DFT results

lanthanum platinum gallium silicide La2Pt4GaSi3 in P-4m2 by r²SCAN → states at Fermi level with spin-orbit coupling 0.47 per eV per atom
iron platinum arsenide Fe3PtAs8 in P2/m by r²SCAN → states at Fermi level with spin-orbit coupling 0.19 per eV per atom
BiCrSe2 in P21/m by r2SCAN+rVV10 → states at Fermi level with spin-orbit coupling 0.19 per eV per atom
yttrium protactinium sulfide YPaS3 in Pnma by r²SCAN → states at Fermi level with spin-orbit coupling 0.31 per eV per atom
Ba2Sr2Pt3 intermetallic in C2/m by r²SCAN → states at Fermi level with spin-orbit coupling 0.39 per eV per atom
Zr2AuGa intermetallic in P4/mmm by r²SCAN → states at Fermi level with spin-orbit coupling 0.83 per eV per atom
Sr3Ag4Sn2 intermetallic in C2/m by r²SCAN → states at Fermi level with spin-orbit coupling 0.58 per eV per atom
Y2Co2SnC in Immm by r²SCAN → states at Fermi level with spin-orbit coupling 0.62 per eV per atom
Ca2Au9Zn2Sn in C222 by r²SCAN → states at Fermi level with spin-orbit coupling 0.39 per eV per atom
TaPd3Pt4 intermetallic in I4/mmm by r²SCAN → states at Fermi level with spin-orbit coupling 0.65 per eV per atom
PtAg4Au3 in C2/m by r²SCAN → states at Fermi level with spin-orbit coupling 0.32 per eV per atom
TaVMn2 intermetallic in Pmma by r²SCAN → states at Fermi level with spin-orbit coupling 0.52 per eV per atom, cohesive energy with spin-orbit coupling 4.75 eV/atom